Calculated properties

r2SCAN on HSE06 geometries predicts that a Si(i) center in Si (charge -1, spin 1/2, about C2v symmetry, nucleus: Si with 4 Si at 2.35 to 2.36 Å, 5.99 Å from the atom with the most spin, mean of 4 alike) (remark: probably depends on the cell's size; sensitive to the k-mesh; the isotropic part lacks core polarization) has an A_iso(²⁹Si) of -8.27 MHz and a ²⁹Si dipolar hyperfine coupling T (A∥ = a_iso + 2T) of 0.11 MHz.